First-principles data

[LAK + defect scattering theory] HfAl3 (I4/mmm, tetragonal), Al monovacancy (V_Al), Al sublattice 4d, Strukturbericht D0_22 (remark: not checked against measurements): residual resistivity in the dilute limit (averaged over directions) = 19.3 μΩ cm per at.%
[RPBE + defect scattering theory] gold (Fm-3m, cubic), P interstitial defect (P_i): residual resistivity in the dilute limit = 9.44 μΩ cm per at.%